First-principles data

With r2SCAN+rVV10, we obtain for BiAu2Ca3 (No. 164) a density of 7.78 g/cm³, an energy above competing phases of 58 meV/atom, a cohesive energy of 3.66 eV/atom and a states at Fermi level of 0.28 per eV per atom.

Calculations on langasite-type TaFe3Sr3Si2O14 with r2SCAN+U yield a density of 4.79 g/cm³ and an energy above competing phases of 10 meV/atom.

Calculations on Pd4Se (No. 114) with r2SCAN+rVV10 yield a density of 10.76 g/cm³, an energy above competing phases of -11 meV/atom, a cohesive energy of 4.28 eV/atom and a states at Fermi level of 0.44 per eV per atom. Experiment gives it a density of 10.74 g/cm³ (pycnometry).

With r2SCAN meta-GGA, we obtain for SnBaP (No. 129) a density of 4.86 g/cm³, an energy above competing phases of 27 meV/atom, a cohesive energy of 3.76 eV/atom and a states at Fermi level of 0.35 per eV per atom.

Calculations on Er3O4Cl (No. 63) with r2SCAN meta-GGA yield a density of 7.66 g/cm³ and an energy above competing phases of 15 meV/atom.

Calculations on Y4O4S3 (No. 38) with r2SCAN+rVV10 yield a density of 4.66 g/cm³, an energy above competing phases of 24 meV/atom and a cohesive energy of 6.67 eV/atom.

Calculations on sodium thallide (NaTl) (No. 227) with r2SCAN meta-GGA yield a density of 7.23 g/cm³, an energy above competing phases of -17 meV/atom, a cohesive energy of 1.75 eV/atom and a states at Fermi level of 0.25 per eV per atom.

With r2SCAN meta-GGA, we obtain for pyrochlore lanthanum stannate a density of 6.75 g/cm³, an energy above competing phases of -120 meV/atom and a cohesive energy of 5.93 eV/atom.

Calculations on V2ZnO4 (No. 227) with r2SCAN meta-GGA yield a density of 5.26 g/cm³, an energy above competing phases of -38 meV/atom and a cohesive energy of 5.57 eV/atom. As measured, V2ZnO4 (Fd-3m) has a density of 5100 kg/m³.

Calculations on Hf3Pd5 (P4/mmm) with r2SCAN+rVV10 yield a density of 13.09 g/cm³, an energy above competing phases of -4 meV/atom, a cohesive energy of 6.11 eV/atom and a states at Fermi level of 0.43 per eV per atom.

Calculations on ZnCN2 (I-42d) with r2SCAN+rVV10 yield a density of 3.42 g/cm³, an energy above competing phases of -121 meV/atom and a cohesive energy of 4.91 eV/atom.

With r2SCAN meta-GGA, we obtain for La2CCl (R-3m) a density of 5.70 g/cm³, an energy above competing phases of -39 meV/atom, a cohesive energy of 5.46 eV/atom and a states at Fermi level of 0.41 per eV per atom.

With r2SCAN meta-GGA, we obtain for barium metaantimonate (BaSb2O6) (No. 162) a density of 5.56 g/cm³, an energy above competing phases of -155 meV/atom and a cohesive energy of 4.76 eV/atom.

With r2SCAN meta-GGA, we obtain for BiSbSeBr (No. 166) a density of 5.89 g/cm³, an energy above competing phases of 11 meV/atom and a cohesive energy of 2.63 eV/atom.

Calculations on Na2GeS3 (No. 2) with r2SCAN+rVV10 yield a density of 2.68 g/cm³, an energy above competing phases of 22 meV/atom and a cohesive energy of 3.57 eV/atom. When Na2GeS3 (monoclinic, P21/c) is measured, the density is 2.51 g/cm³.

Calculations on rock-salt zirconium monocarbide (No. 225) with r2SCAN meta-GGA yield a density of 6.55 g/cm³, an energy above competing phases of -64 meV/atom, a cohesive energy of 7.65 eV/atom and a states at Fermi level of 0.13 per eV per atom. Measurements on it find a density of 6.6 g/cm³ (cubic, 293 K) and a cohesive energy of 7.929 eV per atom (B1).

With r2SCAN meta-GGA, we obtain for Nb19ZrBa8O36 (No. 123) a density of 6.82 g/cm³, an energy above competing phases of 2 meV/atom, a cohesive energy of 6.70 eV/atom and a states at Fermi level of 0.14 per eV per atom.

Calculations on SrGe2O3 (No. 63) with r2SCAN+rVV10 yield a density of 4.44 g/cm³, an energy above competing phases of 206 meV/atom and a cohesive energy of 5.04 eV/atom.

Calculations on Ti2Sn3O10 (Cmmm) with r2SCAN meta-GGA yield a density of 5.93 g/cm³, an energy above competing phases of 25 meV/atom and a cohesive energy of 5.60 eV/atom.

With r2SCAN meta-GGA, we obtain for zirconium silicon sulfide (ZrSiS) (No. 129) (nonmagnetic calculation) a density of 4.90 g/cm³, a cohesive energy of 5.78 eV/atom and a states at Fermi level of 0.119 per eV per atom. As measured, ZrSiS (tetragonal, P4/nmm) has a density of 4.91 g/cm³ (directly measured density).

With r2SCAN meta-GGA, we obtain for Ca4Sb2O9 (No. 165) a density of 4.46 g/cm³, an energy above competing phases of 17 meV/atom and a cohesive energy of 5.17 eV/atom.

Calculations on dibarium trisilicate (Ba2Si3O8) (No. 14) with r2SCAN+rVV10 yield a density of 4.01 g/cm³, an energy above competing phases of -1 meV/atom and a cohesive energy of 6.45 eV/atom. When Ba2Si3O8 (P21/c) is measured, the density is 3.93 g/cm³.

With r2SCAN meta-GGA, we obtain for Rh7Ru3 (No. 187) a density of 12.44 g/cm³, an energy above competing phases of 9 meV/atom, a cohesive energy of 5.69 eV/atom and a states at Fermi level of 1.13 per eV per atom.

With r2SCAN meta-GGA, we obtain for Hf2Se3 (No. 9) a density of 8.73 g/cm³, an energy above competing phases of 18 meV/atom, a cohesive energy of 5.51 eV/atom and a states at Fermi level of 0.44 per eV per atom.